Formula	Case	Functional	Remark	Lowest-energy removal cost among the sites examined, any ligands taken off the surface [eV]
Si(110):H (one H per top Si atom) after 7.2 nm⁻² of the H is displaced by Cl	removal of one surface atom as SiCl4(g), A = 1.25 nm² per surface cell	HSE06//r2SCAN+rVV10	not checked against measurements; an upper bound	3.58
F-adsorbed Ir(111) (θ = 5.2 F/nm², initially adsorbate-free surface)	removal of one surface atom as IrF(g), A = 0.76 nm² per surface cell	rev-vdW-DF2//r2SCAN+rVV10	not checked against measurements; an upper bound	8.00
AlN(0001) with 75% of the surface Al atoms terminated by NH2 and 25% by NH3, after replacement of 9.0 NH2/nm² with Cl	removal of one surface atom as AlCl3(g), A = 1.00 nm² per surface cell	r2SCAN+rVV10	not checked against measurements; an upper bound; the polar slab has an unscreened field	4.81
SiO2(101) (α-cristobalite, 4.9 single silanols per nm² as prepared) after adsorption of HCl to a coverage of 0.6 per nm²	removal of one surface atom as H2O(g), A = 1.63 nm² per surface cell	rev-vdW-DF2//r2SCAN+rVV10	not checked against measurements; an upper bound	0.62
initially bare Al(110), after adsorbing 1.1 Cl per nm²	removal of one surface atom as AlCl(g), 0.90 nm² cell	r2SCAN+rVV10	not checked against measurements; an upper bound	2.56
initially bare MgO(100) surface at HF coverage of 8.5 nm⁻²	removal of one surface atom as H2O(g), A = 1.41 nm² per surface cell	r2SCAN+rVV10	not checked against measurements; a rebuilt layer, which a real surface needn't reach; an upper bound	1.01
F-adsorbed Ru(0001) (θ = 7.9 F/nm², initially adsorbate-free surface)	removal of one surface atom as RuF5(g), A = 0.76 nm² per surface cell	rev-vdW-DF2//r2SCAN+rVV10	not checked against measurements; an upper bound	7.15
H-adsorbed diamond(100) (θ = 11.9 H/nm², clean starting surface: 2×1, symmetric dimers)	removal of one surface atom as CH4(g), A = 1.01 nm² per surface cell	RPBE//r2SCAN+rVV10	not checked against measurements; an upper bound; r2SCAN+rVV10's magnetism here may be an artefact	7.90
F-adsorbed Cu(111) (θ = 6.1 F/nm², initially adsorbate-free surface)	removal of one surface atom as Cu(g), A = 0.66 nm² per surface cell	rev-vdW-DF2//r2SCAN+rVV10	not checked against measurements; an upper bound	3.92
initially clean GaAs(110) after adsorption of 3.0 Cl atoms per nm²	removal of one surface atom as AsCl3(g), A = 1.35 nm² per surface cell	rev-vdW-DF2//r2SCAN+rVV10	not checked against measurements; a rebuilt layer, which a real surface needn't reach; an upper bound	4.56
β-Si3N4(0001) with 6.0 NH2 and 6.0 NH per nm², after adsorbing 2.7 HCl per nm²	removal of one surface atom as NH3(g), 1.50 nm² cell	RPBE//r2SCAN+rVV10	not checked against measurements; an upper bound	0.65
HF-treated ZnO(10-10) (wurtzite, bare before treatment, 4.5 molecules adsorbed per nm²)	removal of one surface atom as ZnF2(g), A = 1.34 nm² per surface cell	rev-vdW-DF2//r2SCAN+rVV10	not checked against measurements; a rebuilt layer, which a real surface needn't reach; an upper bound	3.99
initially bare Ge(100), with buckled dimers (p(2×2)), after adsorbing 6.3 F per nm²	removal of one surface atom as GeF4(g), 1.28 nm² cell	r2SCAN+rVV10	not checked against measurements; an upper bound	3.77
Cl/O/Mo(110) (7.2 Cl nm⁻² adsorbed after ½ ML O in threefold hollows with 2×1 order)	removal of one surface atom as Mo(g), A = 1.12 nm² per surface cell	r2SCAN+rVV10	not checked against measurements; a rebuilt layer, which a real surface needn't reach; an upper bound	6.25
(010) surface of NiSi (indexed in Pnma with b as the shortest axis), initially clean, following adsorption of 14.2 fluorine atoms per nm²	removal of one surface atom as SiF4(g), A = 1.13 nm² per surface cell	r2SCAN+rVV10	not checked against measurements; a rebuilt layer, which a real surface needn't reach; an upper bound; the starting surface has a lower form	1.17
surface obtained by adsorbing 7.8 HF per nm² on the bare (101) face of anatase TiO2	removal of one surface atom as H2O(g), A = 1.16 nm² per surface cell	RPBE//r2SCAN+rVV10	not checked against measurements; a rebuilt layer, which a real surface needn't reach; an upper bound	0.42
OH-terminated a-InGaZnO4 with 6.9 HCl/nm² adsorbed (rearranged structure)	removal of one surface atom as ZnCl2(g), A = 1.16 nm² per surface cell	RPBE//r2SCAN+rVV10	not checked against measurements; a rebuilt layer, which a real surface needn't reach; an upper bound; one patch of a glass that a learned potential made	0.66
m-HfO2(001) with 7.6 bridging OH nm⁻², after F substitution of 7.6 OH nm⁻²	removal of one surface atom as HfF4(g), A = 1.05 nm² per surface cell	HSE06//r2SCAN+rVV10	not checked against measurements; an upper bound	5.38
monolayer MoS2, after adsorbing 1.4 H per nm²	removal of one surface atom as SH(g), 1.40 nm² cell	rev-vdW-DF2//r2SCAN+rVV10	not checked against measurements; an upper bound	2.94
initially clean InP(110) after adsorption of 5.4 H atoms per nm²	removal of one surface atom as InH(g), A = 1.47 nm² per surface cell	RPBE//r2SCAN+rVV10	not checked against measurements; an upper bound	2.98
initially clean NiAl(110) after adsorption of 4.3 Cl atoms per nm²	removal of one surface atom as NiCl2(g), A = 0.92 nm² per surface cell	RPBE//r2SCAN+rVV10	not checked against measurements; an upper bound	2.87
Si0.5Ge0.5(100)-(2×1), initially with one Cl on each dimer atom, in which 0.8 Cl per nm² have been swapped for F	removal of one surface atom as SiF(g), A = 1.23 nm² per surface cell	RPBE//r2SCAN+rVV10	not checked against measurements; an upper bound; one random arrangement of the alloy	4.46
4H-SiC(0001), with one H on each top Si atom, after adsorbing 12.2 H per nm²	removal of one surface atom as CH4(g), A = 0.98 nm² per surface cell	r2SCAN+rVV10	not checked against measurements; a rebuilt layer, which a real surface needn't reach; an upper bound; on the hexagonally stacked one of this polytype's two terraces	0.20
bare Rh(100)	removal of one surface atom as Rh(g), 1.15 nm² cell	RPBE//r2SCAN+rVV10	not checked against measurements; an upper bound	5.55